Simulation summary

[DFT (PBE)] tetragonal CaMnSi in P4/nmm, (100) surface, 7.8 Å slab: net magnetic moment = 0.70 μB per atom
[PET-OMat-S (machine-learned potential)] monoclinic ordered MgS0.75Te0.25 in Pm, Bi at the Te position (site 2 of 2), 1 in every 4 substituted: substitution energy = 2.39 eV